Within perturbation theory (r²SCAN), rhombohedral LiGe3SbTe5 (#160) (temperature: 600, bands: hse06, carriers: holes, doping: 19) is found to have a high-frequency dielectric constant ε∞ used in the AMSET calculation of 29.9. Within perturbation theory (r²SCAN), Cu2GaBS4 (I-4) is found to have a high-frequency dielectric constant ε∞ used in the AMSET calculation of 7.5. cubic ordered Mg0.75Hg0.25Te (#215) was studied in perturbation theory (r²SCAN), where its high-frequency dielectric constant ε∞ used in the AMSET calculation equals 6.3. Within perturbation theory (r²SCAN+U), tetragonal TiGe2O6 (#136) (temperature: 900, bands: hse06, carriers: holes, doping: 19) is found to have a high-frequency dielectric constant ε∞ used in the AMSET calculation of 4.9. orthorhombic Ba2YInSe5 (#36) was studied in perturbation theory (r²SCAN), where its high-frequency dielectric constant ε∞ used in the AMSET calculation equals 6.0. Within perturbation theory (r²SCAN), LiSbTeO6 (R3) (temperature: 600, bands: hse06, carriers: electrons, doping: 19) is found to have a high-frequency dielectric constant ε∞ used in the AMSET calculation of 4.1. K2TiO3 (Cmcm) was studied in perturbation theory (r²SCAN+U), where its high-frequency dielectric constant ε∞ used in the AMSET calculation equals 3.1. Within perturbation theory (r²SCAN), rhombohedral Th3PN3 (#148) is found to have a high-frequency dielectric constant ε∞ used in the AMSET calculation of 8.6. Na2PtO2 (Immm) was studied in perturbation theory (r²SCAN), where its high-frequency dielectric constant ε∞ used in the AMSET calculation equals 4.2. Within perturbation theory (r²SCAN), perovskite calcium zirconium sulfide is found to have a high-frequency dielectric constant ε∞ used in the AMSET calculation of 8.2. orthorhombic K2PtSe2 (#71) was studied in perturbation theory (r²SCAN), where its high-frequency dielectric constant ε∞ used in the AMSET calculation equals 5.6. Within perturbation theory (r²SCAN), Ag3TaS4 (P-43m) is found to have a high-frequency dielectric constant ε∞ used in the AMSET calculation of 4.4. Within perturbation theory (r²SCAN), orthorhombic ordered Mg0.5Hg0.5Se (#31) (temperature: 600, bands: hse06, carriers: electrons, doping: 19) is found to have a high-frequency dielectric constant ε∞ used in the AMSET calculation of 6.7. Within perturbation theory (r²SCAN), tetragonal ordered Mg0.5Zn0.5Te (#122) (temperature: 900, bands: hse06, carriers: electrons, doping: 19) is found to have a high-frequency dielectric constant ε∞ used in the AMSET calculation of 6.2. Cu2ZnGeSe2S2 (Pmn21) was studied in perturbation theory (r²SCAN), where its high-frequency dielectric constant ε∞ used in the AMSET calculation equals 8.7. Within perturbation theory (r²SCAN), orthorhombic Ca3AsN (#62) is found to have a high-frequency dielectric constant ε∞ used in the AMSET calculation of 7.4. Within perturbation theory (r²SCAN), CsYZnTe3 (Cmcm) is found to have a high-frequency dielectric constant ε∞ used in the AMSET calculation of 6.1. Within perturbation theory (r²SCAN), tetragonal Tl2MgSnTe4 (#121) is found to have a high-frequency dielectric constant ε∞ used in the AMSET calculation of 10.5. orthorhombic K2SrMgSb2 (#26) was studied in perturbation theory (r²SCAN), where its high-frequency dielectric constant ε∞ used in the AMSET calculation equals 7.2. tetragonal ordered Hg0.5Cd0.5Te (#115) was studied in perturbation theory (r²SCAN), where its high-frequency dielectric constant ε∞ used in the AMSET calculation equals 10.7. tetragonal Al2CS (#122) was studied in perturbation theory (r²SCAN), where its high-frequency dielectric constant ε∞ used in the AMSET calculation equals 6.0. Within perturbation theory (r²SCAN), monoclinic AgMg2InS4 (#8) is found to have a high-frequency dielectric constant ε∞ used in the AMSET calculation of 5.0. orthorhombic SrSc2S4 (#62) was studied in perturbation theory (r²SCAN), where its high-frequency dielectric constant ε∞ used in the AMSET calculation equals 6.5. Within perturbation theory (r²SCAN), chalcopyrite cadmium silicon arsenide is found to have a high-frequency dielectric constant ε∞ used in the AMSET calculation of 11.4.